DFT results

Task: estimate the PBEsol result for a cubic boron arsenide(110) slab in F4̄3m (8.5 Å thick layer).
Answer: mean NN distance 2.033 angstrom, extent of the slab's atomic coordinates along the surface normal 7.113 angstrom and shortest nearest-neighbor distance 2.002 angstrom

Task: estimate the LAK result for Sr2HfZrO6 in P4/mbm (remark: doubtful: it includes the strain energy of another functional's geometry).
Answer: E_f -3.7 eV per atom